Calculated properties

Formula & Space group & Case & Functional & Remark & Result \\
\hline
interstitial Cu in amorphous Ta$_3$N$_5$ & - & charge +2, mean over cells' lowest sites & DFT (r2SCAN) & this method missed its lab check; a learned potential made the glass & shortest Cu–X distance (X = any atom) 2.00 Å \\
W & Im$\bar{3}$m & Cu on W's site at the 1/2⟨111⟩ edge dislocation, Burgers vector 1/2⟨111⟩, line along ⟨112⟩, glide plane (110), one defect per 7.7 Å of line & DFT-PBEsol & - & nearest-neighbor distance of Cu in the bulk 2.73 Å; Lowdin charge of Cu, bulk 0.65 e \\
GaAs & F-43m & interstitial Cu at the As core of the Lomer edge dislocation, Burgers vector 1/2⟨110⟩, line along ⟨110⟩, glide plane (001), core structure: 5/7 ring, one defect per 16.0 Å of line & DFT (r2SCAN) & the crystal between the cell's cores is strongly sheared & d$_{min}$(Cu–X) in bulk, X = any neighboring atom, charge state +1 2.49 Å; Löwdin charge of Cu in the bulk, charge state +1 0.84 e \\
extra Cu atom in hydrogenated amorphous silicon carbide (SiC:H) with 42% H & - & charge +1, mean over cells' lowest sites & DFT (r2SCAN) & this method missed its lab check; the glass is a bond-switching model & shortest Cu–X distance (X = any atom) 1.64 Å \\
extra copper atom in phosphosilicate glass with a 1:8 P-to-Si ratio & - & charge 0, mean over cells' lowest sites & DFT (r2SCAN) & this method missed its lab check; the glass is a bond-switching model & shortest Cu–X distance (X = any atom) 1.86 Å \\
copper interstitial in amorphous hydrogenated silicon, 10 at.% hydrogen & - & charge +1, mean over cells' lowest sites & DFT (r2SCAN) & this method missed its lab check; a learned potential made the glass & shortest Cu–X distance (X = any atom) 2.34 Å \\
Ru & P6$_3$/mmc & Cu on Ru's site at the basal ⟨a⟩ edge dislocation, Burgers vector 1/3⟨11-20⟩, line along ⟨1-100⟩, glide plane (0001), one defect per 9.3 Å of line & DFT-PBEsol & - & nearest-neighbor distance of Cu in the bulk 2.64 Å; Lowdin charge of Cu, bulk 0.59 e \\
interstitial Cu in amorphous HfSiO$_4$ & - & charge -1, mean over cells' lowest sites & DFT (r2SCAN) & this method missed its lab check; a learned potential made the glass & shortest Cu–X distance (X = any atom) 2.00 Å \\